DFT results

hexagonal NiCoP; PET-OMat-S (machine-learned potential); volume: 11 Å³/atom
PtPdSn2 (P-3m1); DFT (PBE); lowest optical phonon at the zone centre (negative if imaginary): 85.49 cm⁻¹
MnBiS₃ (C2/m, monoclinic), +1.5% (010) biaxial strain; r2SCAN+rVV10; largest spin moment on one atom: 3.046 μB
WTeMo₂O₁₂ (P4, tetragonal), -2.25% (100) biaxial strain; PET-OMat-S (machine-learned potential); volume: 13 Å³/atom